Simulation summary

ScHf2Fe9 in R-3m, +4.5% biaxial strain in the (0001) plane by GGA-PBEsol → perpendicular strain ε⊥ along the (0001) normal -3.100 %
Ru2IrO6 in P-3m1, -0.8% biaxial strain in the (0001) plane by r2SCAN meta-GGA → perpendicular strain ε⊥ along the (0001) normal 0.976 %
Ga5N3P2 in R3m, +1.5% biaxial strain in the (0001) plane by r2SCAN meta-GGA → perpendicular strain ε⊥ along the (0001) normal -0.685 %
GeSi2 in P-3m1, -2.4% biaxial strain in the (0001) plane by HSE06 hybrid DFT → perpendicular strain ε⊥ along the (0001) normal 0.805 %
ordered Sn0.5Si0.5O2 in P312, +1.5% biaxial strain in the (0001) plane by r2SCAN meta-GGA → perpendicular strain ε⊥ along the (0001) normal -0.887 %
Li2MgNi3H9 in P-3m1, +3% biaxial strain in the (0001) plane by r2SCAN meta-GGA → perpendicular strain ε⊥ along the (0001) normal -2.259 %
Ba5As3 in P6_3/mcm, +1.5% biaxial strain in the (0001) plane by r2SCAN meta-GGA → perpendicular strain ε⊥ along the (0001) normal -1.683 %
Pt2Ni3Pb4 in P3m1, -1.5% biaxial strain in the (0001) plane by r2SCAN meta-GGA → perpendicular strain ε⊥ along the (0001) normal 1.115 %
La5ZnPb3 in P6_3/mcm, +1.6% biaxial strain in the (0001) plane by r2SCAN meta-GGA → perpendicular strain ε⊥ along the (0001) normal -1.440 %
UCuSn in P6_3/mmc, +3% biaxial strain in the (0001) plane by GGA-PBEsol → perpendicular strain ε⊥ along the (0001) normal -2.539 %
AgSn2Sb in R-3m, -1% biaxial strain in the (0001) plane by r2SCAN meta-GGA → perpendicular strain ε⊥ along the (0001) normal 1.488 %
InGeTe3 in P-31m, -0.5% biaxial strain in the (0001) plane by r²SCAN+rVV10 → perpendicular strain ε⊥ along the (0001) normal 0.381 %
NaLiSc2S4 in P3m1, -3% biaxial strain in the (0001) plane by HSE06 hybrid DFT → perpendicular strain ε⊥ along the (0001) normal 1.394 %
CdZnS2 in P3m1, +2% biaxial strain in the (0001) plane by GGA-PBEsol → perpendicular strain ε⊥ along the (0001) normal -1.476 %
Mg2Cd5Te7 in R3m, +0.75% biaxial strain in the (0001) plane by HSE06 hybrid DFT → perpendicular strain ε⊥ along the (0001) normal -0.583 %
ordered In0.4Al0.6P in R3m, -2% biaxial strain in the (0001) plane by GGA-PBEsol → perpendicular strain ε⊥ along the (0001) normal 1.189 %
MgHg5S2Te4 in P3m1, -1.2% biaxial strain in the (0001) plane by r2SCAN meta-GGA → perpendicular strain ε⊥ along the (0001) normal 1.000 %
LaCo in P6_3/mmc, -0.5% biaxial strain in the (0001) plane by GGA-PBEsol → perpendicular strain ε⊥ along the (0001) normal 0.372 %
CsGdO2 in P6_3/mmc, +4.5% biaxial strain in the (0001) plane by GGA-PBEsol → perpendicular strain ε⊥ along the (0001) normal -2.317 %
Hf3C2Sb in P6_3/mmc, -1.5% biaxial strain in the (0001) plane by r2SCAN meta-GGA → perpendicular strain ε⊥ along the (0001) normal 1.003 %
sodium bismuth titanate in R3, +1.2% biaxial strain in the (0001) plane by r2SCAN meta-GGA → perpendicular strain ε⊥ along the (0001) normal -0.653 %
ordered PbS0.5Te0.5 in R3m, +1% biaxial strain in the (0001) plane by r2SCAN meta-GGA → perpendicular strain ε⊥ along the (0001) normal -1.050 %
Ni2CoCuIn2 in P3m1, -1.5% biaxial strain in the (0001) plane by GGA-PBEsol → perpendicular strain ε⊥ along the (0001) normal 1.082 %
Zr2IrRu3 in R-3m, -0.75% biaxial strain in the (0001) plane by r2SCAN meta-GGA → perpendicular strain ε⊥ along the (0001) normal 0.698 %
InAlO3 in R3c, -1% biaxial strain in the (0001) plane by r2SCAN meta-GGA → perpendicular strain ε⊥ along the (0001) normal 0.709 %
Fe2Co in P-3m1, -2.4% biaxial strain in the (0001) plane by GGA-PBEsol → perpendicular strain ε⊥ along the (0001) normal 1.684 %
NbSe2 in P63/mmc, -2% biaxial strain in the (0001) plane by r²SCAN+D3(BJ) → perpendicular strain ε⊥ along the (0001) normal 0.968 %
chromium gallium carbide MAX phase in P6_3/mmc, -1% biaxial strain in the (0001) plane by r2SCAN meta-GGA → perpendicular strain ε⊥ along the (0001) normal 0.769 %
B3N2As in R32, -1.5% biaxial strain in the (0001) plane by r²SCAN+rVV10 → perpendicular strain ε⊥ along the (0001) normal 0.758 %
LuBiC3N6 in R3, +2% biaxial strain in the (0001) plane by HSE06 hybrid DFT → perpendicular strain ε⊥ along the (0001) normal -1.236 %
Ca2Au2AsSb in P3m1, +1% biaxial strain in the (0001) plane by r2SCAN meta-GGA → perpendicular strain ε⊥ along the (0001) normal -0.750 %
GePb8C3 in P3m1, +0.5% biaxial strain in the (0001) plane by r²SCAN+rVV10 → perpendicular strain ε⊥ along the (0001) normal -0.146 %